With G0W0+BSE, we obtain for barium antimonate (BaSb₂O₆) (C2/m, No. 12) a binding energy of the lowest Q = 0 exciton of 0.747 eV, a lowest dipole-allowed exciton energy of 3.466 eV and a refractive index at λ = 589 nm from the Bethe–Salpeter equation of 1.932.
Calculations on BN₄PSi (R3, No. 146) (+1.5% isotropic strain within the (10-10) plane) with HSE06+BSE yield a binding energy of the lowest Q = 0 exciton of 0.800 eV, a lowest dipole-allowed exciton energy of 5.131 eV and a refractive index at λ = 589 nm from the Bethe–Salpeter equation of 2.033.